formula	symmetry	system	theory	result
rhombohedral SrNiF6	R-3, no. 148	-	GGA-PBEsol	formation energy per atom -2.4 eV per atom
rhombohedral BaSrLa2CoTe2O12	R3, no. 146	-	HSE	net magnetization 0.2 μ_B/atom
orthorhombic Ag2GeSiTe4	Fmm2, no. 42	uniaxial ε_[001] = +2%, ε⊥ = 0	r²SCAN	energy relative to the unstrained structure 1.472 meV/atom; longitudinal stress in uniaxial tension (+) or compression (−) 0.809 GPa
SrZn4Sn	F-43m	-	GGA-PBEsol	density ρ 6.492 g/cm^3; average nearest-neighbor distance 2.920 Å; lattice parameter a 7.823 Å; ⟨dNN⟩ (Zn site, 6-fold coordination) 2.766 Å
C6H12N2O8	P-1	at 4 GPa	HSE06+D3	calculated direct band gap 5.713 eV
cubic TaCo2	Fd-3m, no. 227	-0.75% biaxial strain parallel to (001)	GGA-PBEsol	density of states within about 0.2 eV of the Fermi energy 1.396 states/eV per atom; spin polarization around the Fermi energy -15.35 %; maximum local spin moment 0.296 Bohr magnetons; energy relative to the unstrained structure 1.973 meV/atom; average in-plane stress (tensile positive) -3.439 GPa
orthorhombic Ta5VCo10	Immm, no. 71	-	GGA-PBEsol	density of states within about 0.4 eV of the Fermi energy 0.969 states/eV per atom; spin polarization around the Fermi energy 3.05 %; maximum local spin moment 0.300 Bohr magnetons
CoRuNi16	C2/m	-	GGA-PBEsol	formation energy per atom 0.0 eV per atom